Pt4Pd3 (Immm), (100) surface, 6.9 Å film by HSE (remark: doubtful: it includes the strain energy of another functional's geometry) → surface energy σ 1.76 J m⁻²
MgSnBi2 (I-42d), (110) surface plane, 11.9 Å film by r²SCAN → surface energy σ 0.40 J m⁻²
BaSrAg2Zn2 (P-3m1), (11-20) surface, 4.6 Å film by GGA-PBEsol → surface energy σ 0.73 J m⁻²
Sc3Au2CuZn3 (P-62m), (10-10) surface plane, 18.2 Å film by PET-OMat-S (machine-learned potential) → surface energy σ 1.41 J m⁻²
Zr2AuZn (P4/mmm), (110) surface, 4.4 Å film by r2SCAN+SOC → surface energy σ 1.60 J m⁻²
Sr2Rh3Sb4 (Fmmm), (001) surface, 13.3 Å film by HSEsol (remark: doubtful: it includes the strain energy of another functional's geometry) → surface energy σ 0.29 J m⁻²
Rb2NaMnO4 (P21/m), (010) surface plane, 8.9 Å film by HSE → surface energy σ 0.39 J m⁻²
LaPt2Ge (Pnma), (110) surface plane, 7.7 Å film by PET-OMat-S (machine-learned potential) → surface energy σ 0.91 J m⁻²